Formula; Symmetry; Theory; Remark; Magnetic moment [μ_B/atom]
CaLa2Fe3C6; Amm2; DFT-r2SCAN; -; 0.00
MgMn7; No. 229; DFT-r2SCAN; -; 0.53
H6IrLiMg; No. 215; DFT-r2SCAN; -; 0.00
Ti5Co2AlC5; P4/mmm; DFT-PBEsol; -; 0.00
Mg3Zn2O5; P3m1; DFT-r2SCAN; -; 0.00
CrInO4; No. 63; r2SCAN+U; the magnetic order is undecided; 0.00
O3VZr; No. 33; r2SCAN+U; -; 0.00
Ba2O5Ta; No. 4; DFT-r2SCAN; the magnetic order is undecided; 0.03
LuCuTe2; R-3m; r2SCAN+rVV10; -; 0.00
HfTi3; No. 166; DFT-r2SCAN; -; 0.00
Al2CrLa2O9Sr; No. 139; DFT-HSE06; -; 0.00
AsMn2; No. 129; r2SCAN+rVV10; the magnetic order is undecided; 0.33
Ti4O5N; I212121; DFT-r2SCAN; -; 0.29
H2O2Sr; No. 41; DFT-r2SCAN; -; 0.00
VCuSi; I4/mmm; DFT-r2SCAN; -; 0.00
CuO5Y3; No. 12; DFT-r2SCAN; -; 0.00